DFT results

r²SCAN+rVV10 predicts that barium metasilicate (No. 36) has a net magnetic moment of 0.00 μB per atom.

r²SCAN+rVV10 gives RbTl3Cr2O8 (No. 11) a net magnetic moment of 0.00 μB per atom.

r²SCAN+rVV10 gives Ti3PdO (Pm-3m) a net magnetic moment of 0.20 μB per atom.

DFT (r2SCAN) predicts that K2Ta3O4F9 (No. 187) has a net magnetic moment of 0.00 μB per atom.

DFT (r2SCAN) gives MgNiSb (No. 62) a net magnetic moment of 0.00 μB per atom.

DFT (r2SCAN) predicts that Ca2AuSb (No. 225) has a net magnetic moment of 0.00 μB per atom.

DFT (r2SCAN) gives Ti2Pd3Pt3 (No. 166) a net magnetic moment of 0.00 μB per atom.

DFT (r2SCAN) gives MgPdAl2 (No. 63) a net magnetic moment of 0.00 μB per atom.

DFT (r2SCAN) gives K2Ga2As2O7 (No. 166) a net magnetic moment of 0.00 μB per atom.

DFT (PBEsol) predicts that metaboric acid (No. 19) has a net magnetic moment of 0.00 μB per atom.

DFT (r2SCAN) predicts that B2N (No. 119) has a net magnetic moment of 0.00 μB per atom.

rev-vdW-DF2 gives tin(IV) chloride (No. 215) a net magnetic moment of 0.00 μB per atom.

DFT (r2SCAN) predicts that ThBeGa2B (I4mm) has a net magnetic moment of 0.00 μB per atom.

BEEF-vdW gives Ca3InSb3 (No. 8) a net magnetic moment of 0.00 μB per atom.

DFT (r2SCAN) predicts that Ta3GaB4 (No. 59) has a net magnetic moment of 0.00 μB per atom.

r²SCAN+rVV10 predicts that K2GeTe3 (No. 12) has a net magnetic moment of 0.00 μB per atom.

DFT (r2SCAN) gives Pd5InSi (No. 123) a net magnetic moment of 0.00 μB per atom.

DFT (r2SCAN) predicts that Ba2MgMoN4 (P3121) has a net magnetic moment of 0.00 μB per atom.

DFT (r2SCAN) gives HfMo2B3 (Cmcm) a net magnetic moment of 0.00 μB per atom.

DFT (r2SCAN) predicts that Zr4Al3 (No. 191) has a net magnetic moment of 0.00 μB per atom.

DFT (PBEsol) gives CaZn2Al2 (No. 139) a net magnetic moment of 0.00 μB per atom.

r²SCAN+rVV10 gives GaAlCl6 (No. 149) a net magnetic moment of 0.00 μB per atom.

DFT (PBEsol) gives Li3P2 (No. 166) a net magnetic moment of 0.00 μB per atom.

DFT (r2SCAN) predicts that Mg2Os3Si (P63/mmc) has a net magnetic moment of 0.00 μB per atom.

r²SCAN+rVV10 gives ThSnTe (No. 129) a net magnetic moment of 0.00 μB per atom.

DFT (r2SCAN) gives BaAuGa (No. 194) a net magnetic moment of 0.14 μB per atom.

DFT (r2SCAN) gives Ta2Sn (No. 63) a net magnetic moment of 0.00 μB per atom.

DFT (PBE) gives SrPtN (P4/mmm) a net magnetic moment of 0.00 μB per atom.

DFT (r2SCAN) predicts that Lu2Zr3O9 (P-1) has a net magnetic moment of 0.00 μB per atom.

r²SCAN+rVV10 predicts that BaCd3O4 (No. 121) has a net magnetic moment of 0.00 μB per atom.

r²SCAN+rVV10 gives Pb3O2(CO3) (No. 62) a net magnetic moment of 0.00 μB per atom.

r²SCAN+rVV10 predicts that PtSeS (No. 19) has a net magnetic moment of 0.00 μB per atom.